| Formula | Space group | Theory | Result |
|---|---|---|---|
| monoclinic Mg₂CuSn | P2₁/m | DFT (r2SCAN) | enthalpy of formation -0.10 eV/atom |
| Rb2SeCl4 | I4/mmm | r2SCAN+rVV10 | E above hull 44 meV/atom; cohesive energy (E_coh) 2.89 eV/atom; calculated density 2.91 g/cm3 |